Compound	Case	Method	r(Nb–Br) of the scissile bond [Å]	Mayer bond order of the Nb–Br bond broken in the reaction	r(Al–N) of the scissile bond [Å]	Mayer bond order of the Al–N bond broken in the reaction	Nb-N bond distance (bond that forms during the reaction) [Å]	Mayer bond order of the new Nb–N bond made by the reaction
reactant complex of the gas-phase ligand exchange NbBr5 + Al(N(CH3)2)3 → Nb(N(CH3)2)Br4 + Al(N(CH3)2)2Br	singlet state	ωB97X-D3(BJ)	2.51	1.00	1.82	0.98	4.01	0.06